6-atom In nanocluster on the (101) face of α-cristobalite SiO2 carrying 2.4 Me3SiO groups/nm² and 2.4 OH groups/nm², lowest in energy among the flat-lying isomers by r2SCAN+rVV10 -> shortest In-In distance within the cluster 2.80 Å, shortest distance to a surface H atom 3.14 Å, net Bader charge on the cluster 0.13 e, net Hirshfeld spin moment on the cluster 0.0 μB, adhesion energy against the free cluster frozen in this shape (positive if bound) 0.55 eV
In3 on θ-TaN(0001) terminated by a full NH layer in place of the next N, lowest-energy non-flat-lying structure by DFT (PBEsol) (remark: an idealized termination) -> shortest In-In distance within the cluster 3.05 Å, shortest distance to a surface N atom 2.24 Å, net Bader charge on the cluster 1.46 e, net Hirshfeld spin moment on the cluster 0.2 μB, adhesion energy against the free cluster frozen in this shape (positive if bound) 2.01 eV